Computed values

crystal	symmetry	system	theory	result
rhombohedral cadmium metastannate	-	temperature: 300, mass of: Cd, mass: 65.4	Boltzmann equation in r2SCAN, with Cd's mass set to 65.4	average lattice thermal conductivity at 300 K (BTE, r2SCAN) with the atomic mass of one element changed 9.08 W m-1 K-1; largest principal value of the r2SCAN BTE lattice thermal conductivity tensor at 300 K with the mass of one element artificially altered 10.29 W m-1 K-1; r2SCAN BTE phonon thermal conductivity κ_ph in the direction of poorest heat conduction at 300 K, with one element assigned a different mass 6.66 W m-1 K-1; ratio of κ_ph along the most conductive direction to that along the least conductive at 300 K with one element assigned a different mass (Boltzmann transport, r²SCAN meta-GGA) 1.54; r2SCAN BTE isotope-pure κ_ph at T = 300 K, averaged over directions, with one element assigned a different mass 9.19 W m-1 K-1; mean relative phonon linewidth at 300 K (BTE, r2SCAN, one element's mass changed) 1.82 %
Cd2ZnSe3(100)	Imm2	-	r2SCAN meta-GGA	surface energy 0.37 J m⁻²